DFT results

Compound  Method  Remark  Hole barrier [eV]
interface between Pb₃Zr and hafnium oxide  r2SCAN with HSE06 band edges  a learned potential made the glass; doubtful  4.026